DFT results

| formula | symmetry | theory | result |
|---|---|---|---|
| Ca2La5Si2 | Cmce | r2SCAN | mean Bader basin volume (Ca) 36.0 Å³; mean Bader basin volume (La) 38.2 Å³; mean Bader basin volume (Si) 28.8 Å³ |
| Y5Ir2In | I4/mcm | r2SCAN | mean Bader basin volume (Y) 18.6 Å³; mean Bader basin volume (Ir) 33.7 Å³; mean Bader basin volume (In) 44.7 Å³ |
| KZn(HPO4)(H2PO4)·H2O | P-1 | r2SCAN | mean Bader basin volume (K) 21.0 Å³; mean Bader basin volume (Zn) 10.7 Å³; mean Bader basin volume (H) 1.5 Å³; mean Bader basin volume (P) 2.8 Å³; mean Bader basin volume (O) 17.2 Å³ |
| Nd2PmSe6Tl3 | C2/m | r2SCAN+rVV10 | mean Bader basin volume (Tl) 31.1 Å³; mean Bader basin volume (Nd) 20.1 Å³; mean Bader basin volume (Pm) 19.4 Å³; mean Bader basin volume (Se) 35.0 Å³ |
| CaTe2O5 | Pbcn | r2SCAN | mean Bader basin volume (Ca) 12.0 Å³; mean Bader basin volume (Te) 19.9 Å³; mean Bader basin volume (O) 17.6 Å³ |
| LuP2S6Tl | P21 | r2SCAN | mean Bader basin volume (Tl) 31.0 Å³; mean Bader basin volume (Lu) 14.2 Å³; mean Bader basin volume (P) 10.7 Å³; mean Bader basin volume (S) 28.2 Å³ |
| MgPdPt2 | P4/mmm | r2SCAN | mean Bader basin volume (Mg) 5.0 Å³; mean Bader basin volume (Pd) 16.5 Å³; mean Bader basin volume (Pt) 19.6 Å³ |
| Al17Mg2 | R-3m | r2SCAN | mean Bader basin volume (Mg) 8.3 Å³; mean Bader basin volume (Al) 18.9 Å³ |
| CaLa2Pd4Sb3 | P-4m2 | r2SCAN | mean Bader basin volume (Ca) 13.5 Å³; mean Bader basin volume (La) 24.1 Å³; mean Bader basin volume (Pd) 23.2 Å³; mean Bader basin volume (Sb) 26.9 Å³ |
| NiRh6Ru | P4/mmm | r2SCAN | mean Bader basin volume (Ni) 10.5 Å³; mean Bader basin volume (Ru) 13.2 Å³; mean Bader basin volume (Rh) 13.9 Å³ |
| CaMg7 | P-6m2 | r2SCAN | mean Bader basin volume (Ca) 16.4 Å³; mean Bader basin volume (Mg) 26.0 Å³ |
| CeF6NiRb | P-31c | r2SCAN+U | mean Bader basin volume (Rb) 27.6 Å³; mean Bader basin volume (Ce) 19.1 Å³; mean Bader basin volume (Ni) 8.9 Å³; mean Bader basin volume (F) 17.3 Å³ |
| Ca2Ge2Ni2Rh | Pmma | r2SCAN | mean Bader basin volume (Ca) 14.5 Å³; mean Bader basin volume (Ni) 15.8 Å³; mean Bader basin volume (Rh) 19.7 Å³; mean Bader basin volume (Ge) 24.3 Å³ |
| C20H20F6PS12 | P1 | r2SCAN+rVV10 | mean Bader basin volume (C) 9.9 Å³; mean Bader basin volume (H) 6.2 Å³; mean Bader basin volume (P) 2.1 Å³; mean Bader basin volume (S) 24.0 Å³; mean Bader basin volume (F) 14.4 Å³ |
| AgInSn | Cm | r2SCAN | mean Bader basin volume (Ag) 21.1 Å³; mean Bader basin volume (In) 24.2 Å³; mean Bader basin volume (Sn) 27.0 Å³ |
| AgAuLa | P-6m2 | r2SCAN | mean Bader basin volume (La) 22.6 Å³; mean Bader basin volume (Ag) 23.3 Å³; mean Bader basin volume (Au) 27.5 Å³ |
| C4H4O4Pb | P21/c | r2SCAN+rVV10 | mean Bader basin volume (Pb) 20.9 Å³; mean Bader basin volume (H) 6.3 Å³; mean Bader basin volume (C) 6.7 Å³; mean Bader basin volume (O) 15.0 Å³ |
| CaLaAgTe2Se | Cmcm | r2SCAN+rVV10 | mean Bader basin volume (Ag) 21.9 Å³; mean Bader basin volume (Ca) 15.5 Å³; mean Bader basin volume (La) 22.2 Å³; mean Bader basin volume (Te) 41.4 Å³; mean Bader basin volume (Se) 31.9 Å³ |
| BaBrO2Tl | Cmcm | r2SCAN | mean Bader basin volume (Tl) 19.8 Å³; mean Bader basin volume (Ba) 25.5 Å³; mean Bader basin volume (Br) 31.8 Å³; mean Bader basin volume (O) 16.9 Å³ |
| CaRu4Sn6 | I-42m | r2SCAN | mean Bader basin volume (Ca) 14.5 Å³; mean Bader basin volume (Ru) 20.1 Å³; mean Bader basin volume (Sn) 23.1 Å³ |
| C8H16Ag2N8Pt | P-1 | r2SCAN+rVV10 | mean Bader basin volume (Ag) 25.0 Å³; mean Bader basin volume (Pt) 19.3 Å³; mean Bader basin volume (C) 10.1 Å³; mean Bader basin volume (N) 16.6 Å³; mean Bader basin volume (H) 4.7 Å³ |
| Sc6GeS3 | P21/m | r2SCAN | mean Bader basin volume (Sc) 14.8 Å³; mean Bader basin volume (Ge) 30.9 Å³; mean Bader basin volume (S) 26.2 Å³ |
| GeHfPd2 | Cmcm | r2SCAN | mean Bader basin volume (Pd) 18.5 Å³; mean Bader basin volume (Hf) 13.9 Å³; mean Bader basin volume (Ge) 15.1 Å³ |
| H3Mn2Mo2NaO10 | C2/m | r2SCAN+U | mean Bader basin volume (Na) 9.1 Å³; mean Bader basin volume (Mn) 9.9 Å³; mean Bader basin volume (Mo) 10.8 Å³; mean Bader basin volume (O) 15.9 Å³; mean Bader basin volume (H) 1.5 Å³ |
| BaGe2Pt2 | C2/m | r2SCAN | mean Bader basin volume (Ba) 27.4 Å³; mean Bader basin volume (Pt) 23.6 Å³; mean Bader basin volume (Ge) 20.6 Å³ |
| Ti2Rh4Zn3 | P-3m1 | r2SCAN | mean Bader basin volume (Ti) 9.2 Å³; mean Bader basin volume (Rh) 17.7 Å³; mean Bader basin volume (Zn) 12.0 Å³ |
| C12H8O2 | P21/c | r2SCAN+rVV10 | mean Bader basin volume (C) 9.9 Å³; mean Bader basin volume (H) 5.7 Å³; mean Bader basin volume (O) 17.9 Å³ |
| H6NaRb2Rh | P-3m1 | r2SCAN | mean Bader basin volume (Rb) 30.2 Å³; mean Bader basin volume (Na) 10.8 Å³; mean Bader basin volume (Rh) 18.0 Å³; mean Bader basin volume (H) 12.8 Å³ |
| Fe(CO3)(O2) | P1 | r2SCAN+U+rVV10 | mean Bader basin volume (Fe) 8.3 Å³; mean Bader basin volume (C) 3.0 Å³; mean Bader basin volume (O) 12.7 Å³ |
| F7HfTl3 | R3m | r2SCAN | mean Bader basin volume (Tl) 29.6 Å³; mean Bader basin volume (Hf) 9.8 Å³; mean Bader basin volume (F) 15.1 Å³ |
| Ba2Hf2O7Sr | I4/mmm | r2SCAN | mean Bader basin volume (Ba) 23.9 Å³; mean Bader basin volume (Sr) 17.2 Å³; mean Bader basin volume (Hf) 9.6 Å³; mean Bader basin volume (O) 14.6 Å³ |
| MnS7Sb4 | C2/m | r2SCAN+rVV10 | mean Bader basin volume (Mn) 11.7 Å³; mean Bader basin volume (Sb) 21.1 Å³; mean Bader basin volume (S) 26.7 Å³ |